According to DFT (r2SCAN), Gd2GeMoO8 (space group I-4) has a number of 4p electrons per germanium atom in filled states of 1.0, a VBM-referenced center of mass of the occupied Ge 4p partial DOS of -3.31 eV, a number of 4d electrons per molybdenum atom in filled states of 3.3, a VBM-referenced center of mass of the occupied Mo 4d partial DOS of -4.88 eV, a number of 2p electrons per oxygen atom in filled states of 4.8 and a VBM-referenced center of mass of the occupied O 2p partial DOS of -2.38 eV.
According to r²SCAN+rVV10, C2H5N5 (space group P3_1, No. 144) has a number of 2p electrons per carbon atom in filled states of 2.6, a VBM-referenced center of mass of the occupied C 2p partial DOS of -4.77 eV, a number of 1s electrons per hydrogen atom in filled states of 0.5, a VBM-referenced center of mass of the occupied H 1s partial DOS of -5.56 eV, a number of 2p electrons per nitrogen atom in filled states of 3.4 and a VBM-referenced center of mass of the occupied N 2p partial DOS of -3.63 eV.
At the DFT (r2SCAN) level, VNi9Ge2 (space group P4/mmm, No. 123) shows a number of 3d electrons per vanadium atom in filled states of 3.9, a V 3d-band center vs. EF (occupied states) of -3.15 eV, a number of 3d electrons per nickel atom in filled states of 8.9, a Ni 3d-band center vs. EF (occupied states) of -2.37 eV, a number of 4s electrons per germanium atom in filled states of 1.5 and a Ge 4s-band center vs. EF (occupied states) of -10.14 eV.
According to DFT (r2SCAN), La2Pd3AuZn4 (space group P-4m2, No. 115) has a number of 5d electrons per lanthanum atom in filled states of 2.3, a La 5d-band center vs. EF (occupied states) of -2.43 eV, a number of 4f electrons per lanthanum atom in filled states of 0.2, a La 4f-band center vs. EF (occupied states) of -1.95 eV, a number of 4d electrons per palladium atom in filled states of 9.5 and a Pd 4d-band center vs. EF (occupied states) of -3.18 eV.
According to r²SCAN+rVV10, Sc3AsTe3 (space group P63/m) has a number of 3d electrons per scandium atom in filled states of 1.7, a Sc 3d-band center vs. EF (occupied states) of -2.56 eV, a number of 4s electrons per arsenic atom in filled states of 1.6, an As 4s-band center vs. EF (occupied states) of -10.67 eV, a number of 4p electrons per arsenic atom in filled states of 4.1 and an As 4p-band center vs. EF (occupied states) of -2.63 eV.
At the DFT (r2SCAN) level, Cu4InP10 (space group R3m, No. 160) shows a number of 3d electrons per copper atom in filled states of 9.7, a Cu 3d-band center vs. EF (occupied states) of -2.73 eV, a number of 5s electrons per indium atom in filled states of 1.3, an In 5s-band center vs. EF (occupied states) of -4.72 eV, a number of 5p electrons per indium atom in filled states of 1.8 and an In 5p-band center vs. EF (occupied states) of -3.23 eV.
At the r²SCAN+rVV10 level, Cs3Ba2PaS6 (space group C2/m, No. 12) shows a number of 5p electrons per cesium atom in filled states of 6.0, a VBM-referenced center of mass of the occupied Cs 5p partial DOS of -7.72 eV, a number of 5p electrons per barium atom in filled states of 6.0, a VBM-referenced center of mass of the occupied Ba 5p partial DOS of -11.57 eV, a number of 6d electrons per protactinium atom in filled states of 2.8 and a number of 5f electrons per protactinium atom in filled states of 1.6.
At the r²SCAN+rVV10 level, Ac6CdGe2S14 (space group P3) shows a number of 4d electrons per cadmium atom in filled states of 10, a VBM-referenced center of mass of the occupied Cd 4d partial DOS of -7.59 eV, a number of 6d electrons per actinium atom in filled states of 1.8, a number of 5f electrons per actinium atom in filled states of 0.5, a VBM-referenced center of mass of the occupied Ac 5f partial DOS of -2.58 eV and a number of 4s electrons per germanium atom in filled states of 1.2.
According to DFT (r2SCAN), Al12Si (space group Im-3, No. 204) has a number of 3p electrons per aluminum atom in filled states of 2.0, an Al 3p-band center vs. EF (occupied states) of -4.33 eV, a number of 3p electrons per silicon atom in filled states of 2.6 and a Si 3p-band center vs. EF (occupied states) of -5.21 eV.
At the DFT (r2SCAN) level, Sr2Ir3InSn4 (space group P-4m2) shows a number of 5s electrons per tin atom in filled states of 1.4, a Sn 5s-band center vs. EF (occupied states) of -7.88 eV, a number of 5p electrons per tin atom in filled states of 2.9 and a Sn 5p-band center vs. EF (occupied states) of -3.28 eV.
According to r²SCAN+rVV10, Na3LaEr2Te6 (space group C2/m) has a number of 5d electrons per lanthanum atom in filled states of 1.9, a number of 4f electrons per lanthanum atom in filled states of 0.2, a VBM-referenced center of mass of the occupied La 4f partial DOS of -1.02 eV, a number of 5d electrons per erbium atom in filled states of 1.8, a number of 5s electrons per tellurium atom in filled states of 1.7 and a VBM-referenced center of mass of the occupied Te 5s partial DOS of -10.13 eV.
At the r²SCAN+rVV10 level, Y6WTe2 (space group P-62m, No. 189) shows a number of 5p electrons per tellurium atom in filled states of 4.5 and a Te 5p-band center vs. EF (occupied states) of -4.51 eV.